Crystal & Space group & Method & Result \\
\hline
Hf5Ni2Pt & Ibam, no. 72 & r2SCAN & ħω_p 2.24 eV; square root of the mean-square Fermi velocity 1.89 ×10⁵ m/s; ρ0λ product 19.9 ×10⁻¹⁶ Ω m²; smallest principal plasma frequency 1.50 eV; ħω_p (max) 2.56 eV; product of resistivity and electron mean free path along the most favourable axis 15.9 ×10⁻¹⁶ Ω m² \\
TiV6W & Amm2, no. 38 & r2SCAN & electronic density of states N(EF) with SO coupling 1.21 per eV per atom; cohesive energy including spin-orbit coupling 5.00 eV atom⁻¹ \\
C11H7Cl2NS & P21, no. 4 & r²SCAN+rVV10 & C11 23.0 GPa; C12 6.5 GPa; C13 10.1 GPa; C22 14.9 GPa; C23 10.6 GPa; C33 18.8 GPa \\
SrMg5Sn3 & Cmcm, no. 63 & r2SCAN & real part of the dielectric constant at a wavelength of 633 nm 24; ε″(633 nm) 31 \\